{"compound": "In2Ga3AlP6", "space_group": "P3m1", "system": "neutral In_P (site 5 of 6), calculated in a cell of 36 atoms", "method": "r²SCAN+D3(BJ)", "computed widest gap near the Fermi level [eV]": 0.378, "computed gap between filled and empty levels [eV]": 0.000}
{"compound": "ordered Mg0.5Zn0.5O", "space_group": "P3m1", "system": "N_O (site 2 of 6), 4.17% N-doped", "method": "LAK", "computed widest gap near the Fermi level [eV]": 1.591, "computed gap between filled and empty levels [eV]": 0.000, "measured": "Mg0.5Zn0.5O (alloy): band gap = 4.5 eV (film)"}
{"compound": "Sc2GeSiO7", "space_group": "Cm", "method": "PBEsol", "computed widest gap near the Fermi level [eV]": 4.505, "computed gap between filled and empty levels [eV]": 4.505}
{"compound": "K2TaNbO6", "space_group": "P4/mmm", "system": "Cl_O (next to 2 Ta), substitution level 1/18", "method": "PBEsol", "computed widest gap near the Fermi level [eV]": 1.639, "computed gap between filled and empty levels [eV]": 0.000, "measured": "undoped KTa0.5Nb0.5O3 (alloy): band gap = 3.6 eV"}